We ran DD-PBE0 + transition-state theory with r2SCAN prefactors on interstitial H in non-crystalline InGaZnO4 (simulation cell of 168 atoms, sample ID 2) (remark: a learned potential made the glass; the activation energy is too high, to judge by measurements) and found that its log₁₀(D / cm² s⁻¹) in charge state +1 at 100 °C is -16.5, its log₁₀(D / cm² s⁻¹) in charge state +1 at 200 °C is -13.4, its log₁₀(D / cm² s⁻¹) in charge state +1 at 300 °C is -11.4 and its log₁₀(D / cm² s⁻¹) in charge state +1 at 400 °C is -10.0.